First-principles data

| crystal | symmetry | system | theory | result |
|---|---|---|---|---|
| trigonal Ta₃ZrVN₅ | P3m1 | - | HSE06 | electronic density of states near the Fermi level (within about 0.2 eV) 0.156 states/eV per atom |
| Nb2ZnC | P63/mmc | -1% biaxial strain in the (10-10) plane | HSE06 | electronic density of states near the Fermi level (within about 0.2 eV) 0.233 states/eV per atom; strain energy 2.523 meV/atom; average in-plane stress (tensile positive) -2.943 GPa |
| LaCo2B2 | I4/mmm | - | LDA | electronic density of states near the Fermi level (within about 0.2 eV) 0.431 states/eV per atom |
| rhombohedral AgGa | R-3m | - | GGA-PBEsol | electronic density of states near the Fermi level (within about 0.2 eV) 0.344 states/eV per atom; average v_F 10.79 10⁵ m/s; Drude ħω_p (rms average over x, y and z) 9.188 eV; in-plane Drude plasma frequency 9.782 eV; intraband plasma frequency ω_p (E ∥ c) 7.865 eV; orientation-averaged ρλ product 7.452 10⁻¹⁶ Ω m² |
| rhombohedral CaPdGaGe | R3m | - | r²SCAN+D3(BJ)-ATM | electronic density of states near the Fermi level (within about 0.2 eV) 0.418 states/eV per atom; average v_F 6.170 10⁵ m/s; Drude ħω_p (rms average over x, y and z) 5.022 eV; in-plane Drude plasma frequency 5.397 eV; intraband plasma frequency ω_p (E ∥ c) 4.174 eV; orientation-averaged ρλ product 14.01 10⁻¹⁶ Ω m² |
| Hf2In2N | R-3m | at 12 GPa | HSE06 | electronic density of states near the Fermi level (within about 0.2 eV) 0.286 states/eV per atom |
| rhombohedral PtTe | R-3m | +2.4% [1-100] uniaxial strain, lateral dimensions fixed | HSE06+D3(BJ) | electronic density of states near the Fermi level (within about 0.2 eV) 0.373 states/eV per atom; average v_F 9.855 10⁵ m/s; strain energy 5.693 meV/atom; axial stress under uniaxial loading (tensile positive) 3.499 GPa |
| orthorhombic Y₃GaSe₂ | Immm | biaxially strained by -2% in the (001) plane | optB88-vdW | electronic density of states near the Fermi level (within about 0.2 eV) 0.224 states/eV per atom |